monoclinic AsOsP [P2/m], temperature: 300 by DFT-r2SCAN → four-phonon scattering fraction for heat-carrying modes at 300 K from the Boltzmann transport equation with r2SCAN 2 %, phonon mean free path at 50% cumulative lattice thermal conductivity at 300 K (BTE, r2SCAN) 108.7 nm
rhombohedral AlO3Sc [R3m], temperature: 300 by Boltzmann equation in r²SCAN → average lattice thermal conductivity at 300 K (r2SCAN) 21.1 W/m-K, smallest principal value of the lattice thermal conductivity tensor at 300 K from the Boltzmann transport equation with r²SCAN 18.57 W/m-K, lattice thermal conductivity anisotropy ratio κ_max/κ_min at 300 K (BTE, r2SCAN) 1.21, mean relative phonon linewidth at 300 K (BTE, r2SCAN) 1.5 %, off-diagonal fraction κOD/κL at 300 K (BTE, r2SCAN) 1 %
orthorhombic ClInSe [Pmmn] by r²SCAN+rVV10 → electron band mass 0.32 m_e
orthorhombic C4Cl2Hg2N4Zn3 [C222] by r²SCAN+rVV10 → computed bandgap 3.94 eV
α-INZr [Pmmn] by derived from perturbation theory for the dielectric response (r²SCAN) → in-plane birefringence Δn 0.275
cubic Hg4Rh [Im-3m] by PBEsol with the coupling to phonons → Sommerfeld constant γ 10.88 mJ/(mol K²)
guanajuatite (Bi2Se3), gap: G0W0, wavelength: 589, thickness: 500 by an independent-particle absorption spectrum with spin-orbit coupling (r²SCAN, with G0W0's shift) → computed absorption onset offset E_onset − Eg including SOC 0.01 eV, index of refraction at λ = 589 nm with spin–orbit interaction 4.82, double refraction at a wavelength of 589 nm with spin-orbit effects included 0.277
trigonal Ca2MgTl3 [P-3m1], wavelength: 555, thickness: 10 by DFT-PBEsol → b* value 9, CIELAB chroma C*ab 10, solar-weighted absorptance of a planar surface 24 %, T_vis (daylight, 10 nm thick film) 41 %, energy width of the hyperbolic regime 0.00 eV, polarised reflectance contrast ΔR at 555 nm 4 points